{"compound": "Mg2Pt3Si5", "space_group": "Cmc21, orthorhombic", "method": "DFT-r2SCAN", "Pt 5d orbital occupancy per atom": 9.0, "normalized first moment of the occupied Pt 5d projected density of states about E_F [eV]": -4.95, "Si 3p orbital occupancy per atom": 3.0, "normalized first moment of the occupied Si 3p projected density of states about E_F [eV]": -4.46}
{"compound": "C8H8Cl2CuNO2", "space_group": "P-1, triclinic", "method": "r2SCAN+rVV10", "N 2p orbital occupancy per atom": 3.2, "nitrogen 2p band centre (filled states only, valence band top at zero) [eV]": -7.13, "H 1s orbital occupancy per atom": 0.6, "hydrogen 1s band centre (filled states only, valence band top at zero) [eV]": -6.80, "Cu 3d orbital occupancy per atom": 9.6, "copper 3d band centre (filled states only, valence band top at zero) [eV]": -1.48}